Simulation summary

intermetallic TiAl3 (space group Fmmm) | rev-vdW-DF2 | N(E) within ~0.4 eV of EF 0.470 states/eV per atom
Si2CGe (space group Pmn2_1) | HSE06 | calculated energy band gap 0.00 eV
AuZn (space group I41/amd) | r²SCAN-L | formation energy -0.17 eV per atom; vs expt.: AuZn (Pm-3m): formation enthalpy -46.1 kJ/mol, or -0.239 eV/atom (298 K)
intermetallic TiAuZnGa (space group Pmmm) | r²SCAN+rVV10 | mean atomic volume 15.5 Å3/atom
intermetallic Ti2MoSn (space group Ama2) | MACE-MPA-0 (machine-learned potential) | bulk modulus K 147 GPa
CaGa2Sb2O7 (space group R32) | HSE06+BSE | exciton binding energy (lowest direct state) 0.736 eV | energy of the lowest optically active exciton 3.660 eV | BSE refractive index at 589 nm 2.128
LaYGaAl (space group F-43m) | PET-OMAD-S (machine-learned potential) | lowest zone-centre optic mode frequency (negative when imaginary) 130.5 1/cm
ordered AgZnAl0.5Ga0.5Te3 (space group P1) | GGA-PBEsol | mean atomic volume 29.2 Å3/atom
intermetallic NbCu4 (space group I4/m) | MS1 | formation energy 0.09 eV per atom
ordered In0.75Al0.25As0.5Sb0.25P0.25 (space group Cm) | HSE06 | mean atomic volume 27.8 Å3/atom
Ta2VPd9 (space group P-3m1) | HSE06 | mean atomic volume 15.1 Å3/atom
ordered Mg0.5Zn0.5PbAs2 (space group I-4) | PET-OMat-S (machine-learned potential) (remark: without LO-TO splitting) | top zone-centre optical mode 283 1/cm